Computed values

r²SCAN+rVV10 predicts that the reaction toluidine → C7H8N* + H* (by N-H scission, opening one of the surface's Si-O bonds; toluidine = p-toluidine) on SiOCH model surface of methylated a-SiO2 (2.8 Si-CH3/nm², 1.4 OH/nm²) (lateral cell area: 1.45 nm²) (remark: this method missed its lab check on barriers; one patch of a glass that a learned potential made; the slab may have a lower form) has an activation energy Ea referenced to the adsorbed state of 1.89 eV and a transition-state energy referenced to the reactants at infinite separation of 0.86 eV.

ωB97M-V//r²SCAN+rVV10 with a CCSD(T) cluster correction gives the etch step (*Si)Ge(OH)3 + HF(g) + H2O(g) → *SiH + GeF(OH)3(g) + H2O(g) (HF breaking the last Ge-Si back bond, with H2O as the proton's relay) on Si(111) with one H bonded to every outermost Si atom (lateral cell area of 1.15 nm²) (remark: r2SCAN+rVV10 missed its lab check on barriers) an activation energy Ea, referenced to the adsorbed state of 2.72 eV, an energy of the TS referenced to the separated reactants of 1.70 eV and a reverse reaction barrier with the products still adsorbed of 2.44 eV.